DFT results

At the GGA-PBEsol level, SrAgAsO4 (space group Cmcm) shows an effective mass of electrons of 0.36 m₀.